Calculated properties

ThCu2Si2 in I4/mmm, #139, neutral Cu self-interstitial, supercell size: 25 atoms, reference: pure elements | DFT (r2SCAN) | defect formation enthalpy ΔHf: 3.32 eV
matlockite-type BiOCl, nanosheet, 2L | HSE06@PBE | calculated smallest valence-to-conduction band gap at the same k-point: 4.314 eV [expt.: bulk BiOCl (P4/nmm): smallest direct gap = 3.5 eV (298 K, optical absorption)]
Mg5ZnO6 in Cmmm, #65, (010) surface plane, d_slab = 12.7 Å | hybrid DFT (HSE06) | calculated energy band gap: 3.93 eV
ScInSi2O7 in C2, #5, Zn on the In site, 1 out of 4 | DFT (r2SCAN) (remark: doubtful: it includes the strain energy of another functional's geometry) | substitution energy E_sub: 3.19 eV
FeNiHf2O6 in R3, #146, Ga on the Hf site (site 1 of 2), Ga doping level: 25% | DFT (PBEsol) | largest single-site spin moment (m_max): 3.791 μ_B
W3MoSe6Te2 in P-6m2, #187, neutral antisite W on the Se sublattice (site 1 of 3), supercell size: 36 atoms, reference: pure elements | DFT (PBE) (remark: doubtful: it includes the strain energy of another functional's geometry) | defect formation enthalpy ΔHf: 5.57 eV
W4Se7Te in Pm, #6 | MACE-MPA-0+D3(BJ) (machine-learned potential) | Hill shear modulus: 37.04 GPa | Hill-averaged Young's modulus: 93.79 GPa | νH: 0.266
GeSi5 in P2/m, #10, P on the Si site (site 3 of 5), 1 out of 20 | DFT (PBE) | lattice parameter along the a axis: 6.741 Å | b: 3.900 Å | c-axis lattice parameter: 9.455 Å | mean distance between the dopant and its 4 nearest neighbours: 2.378 Å | lattice volume change on a per-atom basis: -0.903 %
Bi2Sb2SeTe5, Sn substituting for Sb in a sheet, 1 in 4 | hybrid DFT (HSE06) (remark: doubtful) | calculated largest spacing between adjacent energy levels near the Fermi level: 0.652 eV | total spin magnetic moment of the cell: 0.000 μ_B | largest single-site spin moment (m_max): 0.000 μ_B
α-cristobalite SiO2, (100) surface plane, d_slab = 7.6 Å | PET-OMAD-S (machine-learned potential) | surface energy per unit area: 0.48 J/m² [expt.: SiO2 (amorphous): mean surface energy = 0.259 J/m² (296 K, heat of solution)]
WMo3S6Te2 in Pm, #6 | SevenNet-l3i5+D3(BJ) (machine-learned potential) | V/N: 19.0 A^3/atom
SnSSe in P3m1, #156, P on the Se site (site 2 of 3), 1 out of 12 | r2SCAN+D3(BJ) (remark: doubtful: the moment doesn't fit the electron count, so bands are partly filled on this k-mesh) | total spin magnetic moment of the cell: 0.778 μ_B | largest single-site spin moment (m_max): 0.146 μ_B
In2ICl, nanosheet | hybrid DFT (HSE06) | valence band maximum below the vacuum level: 5.19 eV
SnWO4 in I41md, (110) surface, 4.8 Å film | DFT (r2SCAN) | electron affinity χ: 2.75 eV
Sn2Si4C3Ge3 in Pmm2, #25, Ga on the Si site (next to 4 Ge), 1 out of 8 | DFT (PBEsol) | near-Fermi-level density of states (DOS, window half-width ≈ 0.4 eV): 0.110 states/eV per atom
tetragonal NaBH4 in P42/nmc, #137, (001) surface plane, d_slab = 5.8 Å | DFT (PBEsol) | surface energy per unit area: 0.16 J/m²
wurtzite BP in P63mc, #186, neutral P self-interstitial, 36 atoms per supercell | DFT (PBEsol) (remark: doubtful) | total spin magnetic moment of the cell: 0.000 μ_B | largest single-site spin moment (m_max): 0.000 μ_B
hexagonal WSi2 in P6422, #181, (0001) surface plane, d_slab = 8.9 Å | rVV10 | WF: 4.49 eV [expt.: WSi2 (I4/mmm): work function = 4.7 eV (300 K)]
antiperovskite Na3OCl, neutral Cl vacancy, supercell size: 40 atoms, reference: pure elements | RPBE+D3 (remark: doubtful: it includes the strain energy of another functional's geometry) | defect formation enthalpy ΔHf: 5.20 eV
SnGeO4 in I41/a | PBEsol+D3 (remark: doubtful: it includes the strain energy of another functional's geometry) | E_f: -1.60 eV/atom
GaAlNAs in R3m, #160, (11-20) surface plane, d_slab = 7.1 Å | DFT (r2SCAN) | electron affinity χ: 4.46 eV
Ge2Sb2Te5 in Cm, #8, (010) surface plane, d_slab = 12.0 Å | DFT (PBEsol) | surface energy per unit area: 0.18 J/m²
SnSi3Ge4 in P-43m, #215, Ga on the Sn site, 1 out of 4 | DFT (r2SCAN) | lattice parameter along the a axis: 5.658 Å | mean distance between the dopant and its 4 nearest neighbours: 2.417 Å | lattice volume change on a per-atom basis: -1.491 %
TaNbCo6 in P4/mmm, #123 | DFT (r2SCAN) | near-Fermi-level density of states (DOS, window half-width ≈ 0.4 eV): 0.830 states/eV per atom
Ga3PAsSb in P3m1, #156, (11-20) surface plane, d_slab = 4.1 Å | DFT (PBE) | electron affinity χ: 3.75 eV
CuPt-ordered InAlP2, (11-20) surface plane, d_slab = 6.1 Å | HSE06@PBE | calculated energy band gap: 1.30 eV [expt.: Al0.5In0.5P (alloy, F-43m): smallest direct gap = 2.61 eV (film, 6e+17 carriers per cm³, p-type cladding layer in laser structure, photoreflectance)]
AlCu in R-3m, #166, (10-10) surface plane, d_slab = 4.0 Å | DFT (PBE) | near-Fermi-level density of states (DOS, window half-width ≈ 0.2 eV): 0.475 states/eV per atom
PdSe2 in Pa-3, #205, (001) surface plane, d_slab = 6.3 Å | DFT (r2SCAN) (remark: doubtful: the gap is so narrow that the bands may be crossed or inverted) | calculated smallest valence-to-conduction band gap at the same k-point: 0.729 eV
BiSbSeTe2, Ti on the Bi site in a sheet, 1 out of 4 | DFT (PBE) | lattice parameter along the a axis: 4.279 Å | b: 7.408 Å | separation of the outermost nuclei along the surface normal: 7.157 Å | mean distance between the dopant and its 6 nearest neighbours: 2.770 Å | change in the in-plane area per atom: -0.382 %
GaAlP2 in R3m, #160, In on the Al site, 1 out of 7 | DFT (PBEsol) | lattice parameter along the a axis: 3.857 Å | c-axis lattice parameter: 19.42 Å | mean distance between the dopant and its 4 nearest neighbours: 2.544 Å | lattice volume change on a per-atom basis: 1.430 %
WMoB4 in R3m, N substituting for B (site 2 of 4), 1 in 16 | DFT (PBEsol) | near-Fermi-level density of states (DOS, window half-width ≈ 0.4 eV): 0.307 states/eV per atom
Hf2CN in Pmmn, (010) surface, 4.6 Å film | PET-OMAD-S (machine-learned potential) | surface energy per unit area: 1.71 J/m²